Task: estimate the vdW-DF-cx result for MnFePtNi5 (P4/mmm) (remark: doubtful: it includes the strain energy of another functional's geometry).
Answer: formation energy -0.1 eV/atom